First-principles data

gaseous CoCl2(AsH3) (name: (arsine)dichlorocobalt) was studied in G0W0@ωB97X-D3(BJ)//ωB97X-D3(BJ) (remark: not checked against measurements), where its electron binding energy of occupied level 13, numbered downward from the highest with degenerate levels taken together equals 12.1 eV, its electron binding energy of occupied level 14, numbered downward from the highest with degenerate levels taken together equals 12.7 eV, its electron binding energy of occupied level 15, numbered downward from the highest with degenerate levels taken together equals 13.1 eV, its electron binding energy of occupied level 16, numbered downward from the highest with degenerate levels taken together equals 13.5 eV, its electron binding energy of occupied level 17, numbered downward from the highest with degenerate levels taken together equals 14.0 eV and its electron binding energy of occupied level 18, numbered downward from the highest with degenerate levels taken together equals 14.5 eV.